Calculated properties

Calculations on an N atom (in C6H6N; bonded to H and C, and to Si of the surface) of reacted aniline (split into C6H6N (on Si) and H (on N)) on beta-Si3N4 (10-10) (clean surface) (coverage 0.76 per nm²) with r2SCAN+rVV10 (remark: other products may be lower) yield a bond length N-H of 1.02 Å, a bond length N-C of 1.39 Å, a bond length N-Si (to the surface) of 1.78 Å and a height above the adsorbate-free surface's top heavy atom of 2.2 Å.